formula	space group	system	theory	remark	formation enthalpy [eV/atom]
trigonal VPtSe2Te2	P3m1, #156	-	r2SCAN+D3(BJ)	-	-0.5
Ca2Cu2Cr2TeS5	Pm	-	HSE	-	-1.1
monoclinic Au5BiO5	C2/m, #12	-	DFT-LDA	doubtful: it includes the strain energy of another functional's geometry	-0.1
monoclinic Ga5N2Sb3	Cm, #8	-	r²SCAN	-	0.0
trigonal LaSnSbO6	P-31m, #162	-	GGA-PBEsol	-	-2.2
orthorhombic CdCoF5	Immm, #71	-	r²SCAN	-	-2.3
monoclinic MgZn3Se4	Cc, #9	-	GGA-PBEsol	-	-0.8
monoclinic LaInCu2Te4	P2/m, #10	-	PET-OMat-S (machine-learned potential)	-	-0.5
orthorhombic PbFBr	Cmcm, #63	relaxed from P21/m	WC	doubtful: it includes the strain energy of another functional's geometry	-1.6
monoclinic InAlTe2	Cm, #8	-	GGA-PBEsol	-	-0.3
monoclinic MnReB8	P2/m, #10	-	DFT-LDA	doubtful: it includes the strain energy of another functional's geometry	-0.2
cubic VFe3	Pm-3n, #223	-	GGA-PBEsol	doubtful	-0.1